Calculated properties

Task: estimate the r²SCAN on HSE06 geometries result for an Al-on-Si substitution adjacent to an Al-on-Si substitution (Al(Si)–Al(Si)) in sinoite (Si₂N₂O) (charge +1, spin 3/2, about C1 symmetry, nucleus: O with 2 Si at 1.61 to 1.65 Å, 4.16 Å from the atom with the most spin).
Answer: ¹⁷O C_Q -4.69 MHz and site spin magnetisation (Voronoi-cell integration) 0.034 electrons

Task: estimate the DFT (r2SCAN) result for an O atom (bonded to 1 In and 2 Ga; 3.24 Å from the defect) at an O vacancy holding one H (charge -1; as H on metal; the missing O was bonded to 2 In and 2 Ga; nearest metals In at 1.9 Å, Ga at 2.1 Å, In at 2.2 Å, Ga at 2.3 Å and Ga at 3.4 Å) in non-crystalline In-Ga oxide of metal composition In:Ga = 2:1 (remark: not checked against measurements; a learned potential made the glass; it may ionize in a larger cell; metals trap two of the electrons, and in HSE06 such forms are almost never as stable as charge +1; includes a lasting rearrangement of the glass; without the cell's charged background, about 0.2 eV higher per unit of positive charge; with the core hole its sign may differ).
Answer: initial-state oxygen 1s core-electron binding energy minus its mean value in the film without defects 0.07 eV and initial-state O 1s core-level binding energy shift relative to the same atom in the defect-free structure -0.04 eV

Q: What does r²SCAN on r²SCAN+rVV10 geometries give for the reaction Zr-O + H2 → Zr-H + H-O of one molecule with one Zr-O bond in amorphous Zr2Al2O7 (at one 2.17 Å bond picked as typical, with the attacked Zr bonded to 7 O, and the leaving O to 1 Al and 2 Zr at angles of 97° and 107° to the bond) (remark: barely checked against measurements; a learned potential made the glass; other bonds change too; probably about 0.2 eV too low, to judge by coupled cluster on molecules; the search is unsure in glasses with a metal; the attacked bond doesn't fully break)?
A: The reaction barrier measured from the free molecule and the empty glass is 2.40 eV and the activation energy relative to the molecule's lowest-energy state next to the bond is 1.74 eV.

Q: What does DFT (r2SCAN) give for Pt interstitial in hydrogenated amorphous silicon carbonitride (a-SiCN:H, 39 at.% H) (defect charge +3, energetically preferred site of each cell, arithmetic mean over cells) (remark: the glass is a bond-switching model; charge or spin leaves the guest in some cells)?
A: The Bader charge of Pt is -0.45 e and the net spin magnetization is 1 μB.

Q: What does HISS give for Se on O's site in monoclinic ZrO2 (P21/c) (on the O site with 3 Zr neighbours at a mean 2.09 Å, net spin 0 μB at charge +8 and 1 μB at charge +7) (remark: it has rearranged away from the named sites; one charge is never the lowest (negative U); an unsure charge correction; this method missed its lab check)?
A: The trap level E_t − E_v (+8/+7) is 1.82 eV and the trap depth E_c − E_t (+8/+7) is 4.31 eV.

Q: What does HSE06-D3(BJ)//r²SCAN+rVV10 give for the reaction Al* + 3 F* + 2 HCOOH(g) → Al vacancy + AlF(HCOO)2(g) + 2 HF(g) at a top Al atom (originally bonded to 5 F) on α-AlF₃(112̄0) (1.39 nm² surface cell) (remark: r2SCAN+rVV10 missed its lab check on which materials etch)?
A: The overall reaction energy per atom removed is 3.69 eV.

Q: What does rev-vdW-DF2//r²SCAN+rVV10 give for the reaction HCl(g) → Cl(surface) + 1/2 H2(g) on initially bare Pd(100), after adsorbing 6.6 Cl per nm² (1.21 nm² cell) (remark: r2SCAN+rVV10 missed its lab check; its electronic state is in doubt; r2SCAN+rVV10's magnetism here may be an artefact)?
A: The mean reaction energy between zero coverage and this coverage is -0.89 eV.

Task: estimate the DD-PBE0 on HSE06 geometries result for Ga on the As site adjacent to Ga on the As site (Ga(As)–Ga(As)) in GaAs (charge -1, spin 1/2, about C1 symmetry, nucleus: As with 4 Ga at 2.45 to 2.49 Å, 4.14 Å from the atom with the most spin) (remark: sensitive to the k-mesh; the isotropic part lacks core polarization).
Answer: ⁷⁵As isotropic hfcc 23.4 MHz and axial component T of the As-75 hyperfine tensor (A∥ = a_iso + 2T) 15.5 MHz

Q: What does DFT (r2SCAN) give for a Ca-on-Ga substitution adjacent to a Li-on-Ga substitution (Ca(Ga)–Li(Ga)) in β-Ga₂O₃ (C2/m, #12) (-1 charge state, on two gallium sites, the first with 4 oxygen neighbors at 1.84–1.87 Å, the second with 6 at 1.94–2.07 Å) (remark: such values missed their lab check)?
A: The initial-state O 1s core-level binding energy shift relative to the pristine crystal for an atom 1.4 Å from the defect center is 1.14 eV, the initial-state O 1s core-level binding energy shift relative to the pristine crystal for an atom 1.8 Å from the defect center is -1.41 eV, the initial-state O 1s core-level binding energy shift relative to the pristine crystal for an atom 2.4 Å from the defect center is 1.41 eV, the initial-state O 1s core-level binding-energy shift relative to the perfect crystal (single atom 2.7 Å from the defect center, lower value of the 2 inequivalent sites at that distance) is -1.25 eV, the O 1s BE(defective) − BE(pristine), initial state only, single atom, higher-valued of 2 kinds of site at 2.7 Å from the defect centre is -1.16 eV and the initial-state O 1s core-level binding energy shift relative to the pristine crystal for an atom 2.9 Å from the defect center is -1.36 eV.

Task: estimate the rev-vdW-DF2 result for the loss of one H atom from adsorbed SiHI₃ to the Co/Si-terminated CoSi₂(110) surface, leaving SiI₃* and H* (remark: not checked against measurements).
Answer: Δ_rE for separately adsorbed species -1.06 eV

Task: estimate the rev-vdW-DF2 result for CH₂CHCHC* on Si-terminated HfSi(210) (cell axes b < c < a) (remark: this method missed its lab check).
Answer: formation energy (reference species: CH₄(g), H₂(g)) 3.84 eV

Q: What does RPBE//rev-vdW-DF2 give for the reaction Ni(iPr-dad)2* → Ni(CH3CH(CH3)NCHCHNC(CH3)CH3)(iPr-dad)* + H* on Ni/Si-terminated NiSi(111) precovered with 3.9 Cl per nm² (1.54 nm² cell, iPr-dad: 1,4-diisopropyl-1,4-diazabutadiene) (remark: the layer rearranges into a higher form than its reference, and a lower one may exist; the search may have missed a lower arrangement of the layer; it binds differently on the clean surface)?
A: The coverage-induced shift of the transition-state energy from its clean-surface value, both relative to the gas phase is 0.90 eV.